Computed values

We ran r2SCAN on the neutral copper vacancy in NiCuZnAl (P4mm, no. 99) (32 atoms per supercell) and found that its mean outward relaxation of the nearest neighbours around the defect is -0.024 Å and its max. displacement of host atoms is 0.084 Å.
We ran r2SCAN+rVV10 on a neutral molybdenum-on-tellurium antisite (site 2 of 4) in W2TiMoTe8 (P-6m2, no. 187) (36 atoms per supercell) and found that its mean outward relaxation of the nearest neighbours around the defect is -0.366 Å and its max. displacement of host atoms is 0.366 Å.
When the neutral germanium vacancy (site 3 of 3) in Sn2Ge3SeTe4 (Cm, no. 8) (30 atoms per supercell) is calculated with r2SCAN+rVV10, the mean outward relaxation of the nearest neighbours around the defect is 0.042 Å and the max. displacement of host atoms is 0.164 Å.
When the neutral silver vacancy in La2NiAg (P21/m, no. 11) (32 atoms per supercell) is calculated with r2SCAN, the mean outward relaxation of the nearest neighbours around the defect is -0.023 Å and the max. displacement of host atoms is 0.053 Å.
We ran r2SCAN+D3(BJ) on the neutral selenium vacancy (site 3 of 3) in ordered ZrSe1.5Te0.5 (C2/m, no. 12) (36 atoms per supercell) and found that its mean outward relaxation of the nearest neighbours around the defect is 0.358 Å and its max. displacement of host atoms is 0.379 Å.
We ran r2SCAN on a neutral titanium-on-silicon antisite (site 3 of 3) in ordered TiSi0.75Ge0.25 (P2/m, no. 10) (32 atoms per supercell) and found that its mean outward relaxation of the nearest neighbours around the defect is -0.017 Å and its max. displacement of host atoms is 0.184 Å.
When the neutral nitrogen vacancy (next to 2 Ru) in La2RuN3 (Immm, no. 71) (30 atoms per supercell) is calculated with r2SCAN, the mean outward relaxation of the nearest neighbours around the defect is 0.148 Å and the max. displacement of host atoms is 0.260 Å.
When the neutral calcium vacancy in CaLaAgSe3 (P21/m, no. 11) (24 atoms per supercell) is calculated with r2SCAN, the mean outward relaxation of the nearest neighbours around the defect is 0.005 Å and the max. displacement of host atoms is 0.394 Å.
When a neutral N vacancy (next to 3 Al and 1 In) in In2Al3N5 (C2) (30-atom cell) is calculated with r2SCAN, the mean outward relaxation of the nearest neighbours around the defect is 0.050 Å and the max. displacement of host atoms is 0.300 Å.
When a neutral Br vacancy in Tl2PdBr4 (P4/mmm) (28-atom cell) is calculated with r2SCAN, the mean outward relaxation of the nearest neighbours around the defect is 0.202 Å and the max. displacement of host atoms is 0.306 Å.
We ran r2SCAN on a neutral N vacancy in TaMo2N3 (P-31m) (36-atom cell) and found that its mean outward relaxation of the nearest neighbours around the defect is 0.006 Å and its max. displacement of host atoms is 0.067 Å.
When a neutral W vacancy (next to 2 Ge and 8 Si) in W2Mo2GeSi7 (Cm) (36-atom cell) is calculated with r2SCAN, the mean outward relaxation of the nearest neighbours around the defect is -0.043 Å and the max. displacement of host atoms is 0.168 Å.
When the neutral titanium vacancy in Ti2Rh6B (Fm-3m, no. 225) (36 atoms per supercell) is calculated with r2SCAN, the mean outward relaxation of the nearest neighbours around the defect is 0.022 Å and the max. displacement of host atoms is 0.070 Å.
When a neutral iridium-on-molybdenum antisite (next to 3 Ir, 10 Mo and 1 Pt) in Mo12Ir2PtAl (Pmm2, no. 25) (32 atoms per supercell) is calculated with r2SCAN, the mean outward relaxation of the nearest neighbours around the defect is -0.015 Å and the max. displacement of host atoms is 0.081 Å.
We ran PBEsol on the neutral sulfur vacancy in neptunium monosulfide (Pm-3m, no. 221) (32 atoms per supercell) and found that its mean outward relaxation of the nearest neighbours around the defect is 0.004 Å and its max. displacement of host atoms is 0.066 Å.
We ran r2SCAN on the neutral palladium vacancy (next to 2 Au, 1 Ca and 6 Pd) in CaPd3Au (Imma, no. 74) (30 atoms per supercell) and found that its mean outward relaxation of the nearest neighbours around the defect is -0.103 Å and its max. displacement of host atoms is 0.403 Å.